DFT results

When a surface Ir atom (bonded to 9 Ir, and to Cl of the adsorbate; level with the adsorbate-free surface's top heavy atom; one of 4 alike) beside the adsorbed product of the step TaCl5 → TaCl4* + Cl* on adsorbate-free Ir (111) facet (coverage 0.98 per nm²) is calculated with RPBE ΔSCF on r2SCAN+rVV10 geometries (remark: its lab check passed, but had no case like this; the product may have lower forms), the Ir 4f7/2 core-level binding energy (CLBE, Fermi-level reference, aligned to one measured peak) is 60.44 eV and the Ir 4f7/2 chemical shift referenced to the substrate's own Ir 4f7/2 line is -0.37 eV.